compound	symmetry	theory	result
tetragonal Pd5GaBi	P4/mmm	r2SCAN	magnetic moment per atom 0.0 μB per atom
orthorhombic Ba6IrPd2	Pnnm	r2SCAN	G-modulus 8 GPa; Young's modulus E 21 GPa
rhombohedral iron rhodium	R-3m	r2SCAN	formation enthalpy -0.1 eV/atom
Y4ThAs5	I4/m	r2SCAN	phonon-limited resistivity at 300 K along the most conductive direction (r2SCAN) 18.00 uOhm cm; resistivity ratio of the least conductive to the most conductive direction at the r2SCAN level 1.05; ρ_ph(77 K) from Ziman's formula with r2SCAN 2.54 uOhm cm; r2SCAN relative temperature coefficient of the electron-phonon resistivity, d(ln ρ)/dT, at 300 K 0.366 % per K; r2SCAN Drude scattering time τ at 300 K 22.4 fs; ħω_p (r²SCAN) 3.46 eV
monoclinic Hf8C4N3	C2/m	r2SCAN	hyperbolic bandwidth 0.00 eV; CIELAB chroma C*_ab 11; lightness index L* 74; a* (CIE 1976 L*a*b*) -3; b* (yellowness/blueness) 11; minimum ħω_p over polarizations 3.61 eV
orthorhombic Ho6ZnS4	Cmcm	PBEsol	f-electron excitation energy to the unoccupied bands in the Hubbard-I approximation 5.6 eV
rhombohedral strontium hexafluorogermanate	R-3	r2SCAN+rVV10	incompressibility 23 GPa
tetragonal KBaBi2O6	I-42m	G0W0 from r2SCAN	Fermi-level band narrowing in r2SCAN-based single-shot GW -11 %; occupied quasiparticle bandwidth from one-shot GW on r2SCAN 14.54 eV; Z(E_F) from r2SCAN-based G0W0 0.668